Calculated properties

[r2SCAN meta-GGA] carbon at the coincidence-lattice interface of iridium (111) with the nitrogen-terminated (111) face of TiN, substitutional on Ir (0.7 Å from the interface plane, one solute per 1.02 nm²), 16:13 commensurate cells, misorientation 13.9°, TiN strains 0.8% and 0.8% (remark: not checked against measurements; an idealized interface, with no sites tried inside the TiN; the solute relaxes over 1 Å off that site): segregation energy with respect to the interstitial solute in bulk Ir (negative if bound) = -2.02 eV